Computed values

We ran rev-vdW-DF2 on AlH(CH3)Br(ads) → Al(CH3)Br(ads) + H(ads) on Al-terminated Al3Ti(110) and found that its transition-state Al–H bond length for the bond being broken is 1.93 Å, its magnitude of the imaginary vibrational wavenumber at the saddle point, slab kept rigid is 21 cm⁻¹, its net Bader charge of the adsorbate at the transition state is -0.95 e and its ZPE correction to the forward barrier is -0.05 eV.